DFT results

RhSbSe (No. 198), vacant selenium site, in the growth environment that most promotes this defect by r2SCAN with HSE06 band edges => midgap formation energy 2.38 eV
ordered Hg$_{0.75}$Zn$_{0.25}$S (No. 215), sulfur self-interstitial, in the growth environment that most promotes this defect by r2SCAN+rVV10 with HSE06 band edges (remark: further charges may be stable) => midgap formation energy 1.33 eV
KNbS$_{2}$ (No. 194), phosphorus dopant on a sulfur site, in the growth environment that most promotes this defect by r2SCAN with HSE06 band edges => midgap formation energy 1.27 eV
Ag$_{2}$CdSiSe$_{2}$S$_{2}$ (No. 5), europium dopant on a cadmium site, in the growth environment that most promotes this defect by r2SCAN with HSE06 band edges (remark: further charges may be stable) => midgap formation energy 0.81 eV